DFT results

Ge1 Se1 Te1, 2D slab, -1% biaxial strain in its plane | r²SCAN | softest optical mode frequency at q = 0 (negative if unstable) 66.17 cm^-1
Ga3 Ni12 Os1 (P4/mmm) | MACE-MPA-0 (machine-learned potential) | softest optical mode frequency at q = 0 (negative if unstable) 67.74 cm^-1
Co6 Pb4 Si2 Zr1 (P-6m2) | PET-OMat-S (machine-learned potential) | softest optical mode frequency at q = 0 (negative if unstable) -69.76 cm^-1
Pd3 Sc2 Si4 Zn1 (P-4m2) | PBEsol | softest optical mode frequency at q = 0 (negative if unstable) 79.85 cm^-1
CdAl2O4 (cadmium aluminate) (P-42m) | MACE-MPA-0 (machine-learned potential) | softest optical mode frequency at q = 0 (negative if unstable) 114.0 cm^-1
ZnVPO6 (Cm) | PBEsol | softest optical mode frequency at q = 0 (negative if unstable) -236.8 cm^-1 | average high-frequency dielectric constant 3.993 | static refractive index n(0) averaged over directions 1.998
Al1 Ga1 La4 Os4 (C2) | PET-OMat-S (machine-learned potential) | softest optical mode frequency at q = 0 (negative if unstable) 57.15 cm^-1
wurtzite cadmium oxide | PET-OMat-S (machine-learned potential) | softest optical mode frequency at q = 0 (negative if unstable) 65.58 cm^-1
Ag2 Au1 Sb4 (C2/m) | PBEsol | softest optical mode frequency at q = 0 (negative if unstable) 35.62 cm^-1
Co3 Mn3 Ni2 (Immm) | PBEsol | softest optical mode frequency at q = 0 (negative if unstable) 43.66 cm^-1
K3TaSe3Te (Cmc21) | PET-OMat-S (machine-learned potential) | softest optical mode frequency at q = 0 (negative if unstable) 29.38 cm^-1
C2 N2 Ti1 V3 (P-6m2) | PET-OMat-S (machine-learned potential) | softest optical mode frequency at q = 0 (negative if unstable) 139.2 cm^-1
Zr6SiP2 (P-62m) | PET-OMAD-S (machine-learned potential) | softest optical mode frequency at q = 0 (negative if unstable) 107.5 cm^-1
Al1 Ta4 W5 (P4/mmm) | PBEsol | softest optical mode frequency at q = 0 (negative if unstable) 47.89 cm^-1
BeHgGeSe4 (I-4) | PET-OMAD-S (machine-learned potential) | softest optical mode frequency at q = 0 (negative if unstable) 51.42 cm^-1
Sr3Mg4Y (P4/mmm) | WC | softest optical mode frequency at q = 0 (negative if unstable) 59.50 cm^-1
W2TiSiC4 (P3m1) | PBEsol | softest optical mode frequency at q = 0 (negative if unstable) 62.62 cm^-1
Cu3 Mo4 (Fmmm) | MACE-MPA-0 (machine-learned potential) | softest optical mode frequency at q = 0 (negative if unstable) 53.14 cm^-1
Rh2 Se6 Sr1 (P-31m) | PBEsol | softest optical mode frequency at q = 0 (negative if unstable) -50.40 cm^-1
Au1 In2 Mg3 (P4/mmm) | MACE-MPA-0 (machine-learned potential) | softest optical mode frequency at q = 0 (negative if unstable) 42.32 cm^-1
Zn2CrAl3O8 (R-3m) | rigid-ion Morse (force field) | softest optical mode frequency at q = 0 (negative if unstable) 179.4 cm^-1
Ge6 Si5 Sn1 (P3m1) | GFN1-xTB (tight binding) | softest optical mode frequency at q = 0 (negative if unstable) 30.59 cm^-1
U1 V2 (Fd-3m) | HSE06 | softest optical mode frequency at q = 0 (negative if unstable) 97.32 cm^-1
Nb5Sn (Cmmm) | HSE06 | softest optical mode frequency at q = 0 (negative if unstable) 96.42 cm^-1
C10H12O8 (P-1), at 1.5 GPa | rVV10 | softest optical mode frequency at q = 0 (negative if unstable) 60.50 cm^-1
B1 Ga1 Mg1 S1 Se2 Te1 (P1) | PET-MAD-S 1.6 (machine-learned potential) | softest optical mode frequency at q = 0 (negative if unstable) 70.85 cm^-1
C7H5F2NO (P21), at 4 GPa | r²SCAN+D3(BJ) | softest optical mode frequency at q = 0 (negative if unstable) 77.28 cm^-1
Mo3Co3Al2 (R32) | MACE-MPA-0 (machine-learned potential) | softest optical mode frequency at q = 0 (negative if unstable) 37.85 cm^-1
Sc2TaCo (Imm2) | PBEsol | softest optical mode frequency at q = 0 (negative if unstable) 93.22 cm^-1
Ag1 Fe1 Se4 Sn1 (Imma) | PBEsol | softest optical mode frequency at q = 0 (negative if unstable) 43.34 cm^-1
Ca1 Mg1 Rb2 Sb2 (P-4m2) | PBEsol | softest optical mode frequency at q = 0 (negative if unstable) 58.02 cm^-1
As1 Au5 Cr1 (P4/mmm) | PET-OMat-S (machine-learned potential) (remark: not the ground state) | softest optical mode frequency at q = 0 (negative if unstable) 50.34 cm^-1